Calculated properties

An unsupported nanowire of diameter 0.77 nm with its axis along [110], made of AuAl2 (Fm-3m, #225) (11 atoms per unit cell, composition Al7Au4) was studied in DFT (r2SCAN) (remark: not checked against measurements), where its excess energy over the bulk crystal (0 K, surplus atoms referred to Au metal) equals 0.745 eV/atom and its excess energy per nominal surface area (0 K, surplus atoms referred to Au metal) equals 1.28 J/m².
Within RPBE on rescaled r²SCAN geometries, an unsupported nanowire of diameter 1.35 nm with its axis along [2-1-10], made of Al3Ir (P63/mmc, #194) (40 atoms per unit cell, composition Al30Ir10) (remark: not checked against measurements) is found to have an excess energy over the bulk crystal (0 K) of 0.405 eV/atom and an excess energy per nominal surface area (0 K) of 1.40 J/m².
Within DFT (r2SCAN), a free-standing 1.15 nm diameter [2-1-10] nanowire of Ni2Al3 (P-3m1) (31 atoms per repeat, as Al19Ni12) (remark: not checked against measurements) is found to have an excess energy over the bulk crystal (0 K, surplus atoms referred to Al metal) of 0.635 eV/atom and an excess energy per nominal surface area (0 K, surplus atoms referred to Al metal) of 2.18 J/m².
A freestanding 0.66 nm thick membrane with (0001) surface orientation, made of TaSi2 (P6222, #180) (3-layer slab) was studied in RPBE on rescaled r²SCAN geometries (remark: not checked against measurements), where its excess energy over the bulk crystal (0 K) equals 0.611 eV/atom and its excess energy per nominal surface area (0 K) equals 2.18 J/m².
A freestanding 2.28 nm thick membrane with (112) surface orientation, made of Al3Ti (I4/mmm, #139) (TiAl3-type structure, 10-atomic-layer film) was studied in PBEsol on rescaled r²SCAN geometries (remark: not checked against measurements), where its excess energy over the bulk crystal (0 K) equals 0.143 eV/atom and its excess energy per nominal surface area (0 K) equals 1.68 J/m².
Within RPBE on rescaled r²SCAN geometries, an unsupported nanowire of diameter 0.58 nm with its axis along [001], made of HfSi2 (Cmcm, #63) (6 atoms per unit cell, composition Hf2Si4) (remark: not checked against measurements) is found to have an excess energy over the bulk crystal (0 K) of 1.029 eV/atom and an excess energy per nominal surface area (0 K) of 1.46 J/m².
Within PBEsol on rescaled r²SCAN geometries, a free-standing 2.1 nm diameter [100] nanowire of PtAl (P213) (116 atoms per repeat, as Al58Pt58) (remark: not checked against measurements) is found to have an excess energy over the bulk crystal (0 K) of 0.327 eV/atom and an excess energy per nominal surface area (0 K) of 1.90 J/m².
Within DFT (r2SCAN), an unsupported nanowire of diameter 0.77 nm with its axis along [111], made of Nb3Al (Pm-3n, #223) (24 atoms per unit cell, composition Al6Nb18) (remark: not checked against measurements; magnetic here, unlike the bulk, perhaps spuriously) is found to have an excess energy over the bulk crystal (0 K) of 1.300 eV/atom and an excess energy per nominal surface area (0 K) of 2.28 J/m².
Within DFT (r2SCAN), an unsupported nanowire of diameter 1.25 nm with its axis along [2-1-10], made of Re (P63/mmc, #194) (23 atoms per period) (remark: not checked against measurements) is found to have an excess energy over the bulk crystal (0 K) of 0.998 eV/atom and an excess energy per nominal surface area (0 K) of 3.40 J/m².
A freestanding 1.14 nm thick membrane with (110) surface orientation, made of TiSi2 (Cmcm, #63) (atomic layers: 20, termination: Si on both faces, as-cut spacing to next Si layer: 0.40 Å) was studied in RPBE on rescaled r²SCAN geometries (remark: not checked against measurements), where its excess energy over the bulk crystal (0 K, surplus atoms referred to diamond Si) equals 0.246 eV/atom and its excess energy per nominal surface area (0 K, surplus atoms referred to diamond Si) equals 1.55 J/m².
Within r²SCAN on rescaled PBEsol geometries, a free-standing 1 nm thick (111) film of Ni (Fm-3m) (5 atomic layers) (remark: not checked against measurements) is found to have an excess energy over the bulk crystal (0 K) of 0.273 eV/atom and an excess energy per nominal surface area (0 K) of 2.09 J/m².
A freestanding 0.42 nm thick membrane with (110) surface orientation, made of PtAl2 (Fm-3m, #225) (2-layer slab) was studied in DFT (r2SCAN) (remark: not checked against measurements), where its excess energy over the bulk crystal (0 K) equals 0.797 eV/atom and its excess energy per nominal surface area (0 K) equals 1.56 J/m².